First-principles data

| formula | symmetry | theory | abs. cross section per particle volume (small sphere in water, 400–700 nm) [μm²/μm³] | abs. cross section per particle volume (small sphere in water, 700–1350 nm) [μm²/μm³] |
|---|---|---|---|---|
| HfPtZn2 | Cmcm | r2SCAN | 17 | 5.2 |
| SrCaZn2 | P4/mmm | r2SCAN | 34 | 7.6 |
| Zr5Ge2Sb | I4/mcm | r2SCAN | 15 | 6.7 |
| Mg2FeRh4Sn | P4/mmm | r2SCAN | 13 | 5.1 |
| YPdAl3 | P21/m | r2SCAN | 15 | 5.9 |
| Zr5Ge3Si | P63/mcm | r2SCAN | 13 | 4.9 |
| TaPt12Sn3 | P4/mmm | r2SCAN | 8.7 | 2.4 |
| CaIr3Ga4 | P4/mmm | r2SCAN | 17 | 5.2 |
| ZrTi2Ga | P2/m | r2SCAN | 12 | 4.6 |
| La2YTe3 | Immm | r²SCAN+rVV10 | 21 | 22 |
| Mg2PdGa | P63/mmc | r2SCAN | 18 | 4.3 |
| TmCoIn5 | P4/mmm | r2SCAN | 10 | 4.6 |
| ScCoGa2 | Pnma | r2SCAN | 15 | 5.2 |
| CeTcSi | Pnma | r2SCAN | 12 | 3.4 |
| Nd2AuP3 | Pnma | r2SCAN | 11 | 3.6 |
| Ca2MgZn2 | Cmmm | r2SCAN | 35 | 4.5 |
| LaNi4Sn12 | Im-3 | r2SCAN | 10 | 3.4 |
| Ti2MnNiPd2Al2 | P-4m2 | r2SCAN | 11 | 4.7 |
| Y5HfIr6 | Cmmm | r2SCAN | 22 | 4.8 |
| Pd4CuAs2 | P4/mmm | r2SCAN | 19 | 6.0 |
| ZrCo2Zn | Fm-3m | r2SCAN | 13 | 4.4 |
| CaAg6O8 | Fm-3m | r2SCAN | 16 | 16 |
| TaW4Mo3 | Pmmm | r2SCAN | 10 | 4.3 |
| LaRh4O8 | R-3m | r2SCAN | 4.7 | 1.7 |